Computed values

[PBE] LaAlSi (I41md), +1% biaxial strain in the (001) plane: volume = 23.2 Å³/atom